Al₂MgTe₃Se in No. 1 / r2SCAN and r2SCAN+rVV10 (remark: signs depend on the cell's orientation) / Pockels coefficient (r43): 0.56 pm/V / Pockels coefficient (r22): 0.53 pm/V / Pockels coefficient (r32): 0.44 pm/V / Pockels coefficient (r42): 0.43 pm/V / Pockels coefficient (r53): 0.28 pm/V / Pockels coefficient (r31): 0.27 pm/V
Na4Ga3Ge3O12Cl in P-43n / r²SCAN (remark: signs depend on the cell's orientation) / Pockels coefficient (r41): -1.21 pm/V
NaOCN (sodium cyanate) in No. 160 / r²SCAN (remark: signs depend on the cell's orientation) / Pockels coefficient (r33): -0.71 pm/V / Pockels coefficient (r51): 0.33 pm/V / Pockels coefficient (r22): 0.25 pm/V / Pockels coefficient (r13): -0.08 pm/V
K2ZnBr4 in P21 / r2SCAN and r2SCAN+rVV10 (remark: signs depend on the cell's orientation) / Pockels coefficient (r61): -0.12 pm/V / Pockels coefficient (r41): 0.04 pm/V
GaSe₂ in No. 1 / r2SCAN and r2SCAN+rVV10 (remark: signs depend on the cell's orientation) / Pockels coefficient (r22): 8.99 pm/V / Pockels coefficient (r23): -6.53 pm/V / Pockels coefficient (r11): 6.01 pm/V / Pockels coefficient (r43): 5.38 pm/V / Pockels coefficient (r62): 4.78 pm/V / Pockels coefficient (r13): -4.42 pm/V
Ba4Si2Te5Se3 in P1 / r2SCAN and r2SCAN+rVV10 (remark: signs depend on the cell's orientation) / Pockels coefficient (r53): -0.78 pm/V / Pockels coefficient (r22): -0.66 pm/V / Pockels coefficient (r31): -0.57 pm/V / Pockels coefficient (r43): -0.46 pm/V / Pockels coefficient (r21): 0.45 pm/V / Pockels coefficient (r61): -0.44 pm/V
Al2CTe in I-42d / r²SCAN (remark: signs depend on the cell's orientation) / Pockels coefficient (r41): 0.73 pm/V / Pockels coefficient (r63): 0.69 pm/V
SnBeAsP in No. 24 / r²SCAN (remark: signs depend on the cell's orientation) / Pockels coefficient (r63): 1.35 pm/V / Pockels coefficient (r52): 0.87 pm/V / Pockels coefficient (r41): 0.82 pm/V
ordered MgSn₀.₅Ge₀.₅N₂ in No. 31 / r²SCAN (remark: signs depend on the cell's orientation) / Pockels coefficient (r33): -1.67 pm/V / Pockels coefficient (r23): 0.80 pm/V / Pockels coefficient (r13): 0.72 pm/V / Pockels coefficient (r51): 0.52 pm/V / Pockels coefficient (r42): 0.35 pm/V
AgSiP in No. 160 / r²SCAN (remark: signs depend on the cell's orientation) / Pockels coefficient (r33): 0.72 pm/V / Pockels coefficient (r13): 0.34 pm/V / Pockels coefficient (r22): -0.30 pm/V / Pockels coefficient (r51): -0.02 pm/V
SnAg₂SrSe₂S₂ in No. 5 / r2SCAN and r2SCAN+rVV10 (remark: signs depend on the cell's orientation) / Pockels coefficient (r63): -0.18 pm/V / Pockels coefficient (r52): -0.14 pm/V
LiBeN₂H₅F₄ (lithium hydrazinium fluoroberyllate) in No. 33 / r²SCAN (remark: signs depend on the cell's orientation) / Pockels coefficient (r13): 1.06 pm/V / Pockels coefficient (r51): 1.02 pm/V / Pockels coefficient (r33): 0.95 pm/V / Pockels coefficient (r23): -0.48 pm/V / Pockels coefficient (r42): 0.37 pm/V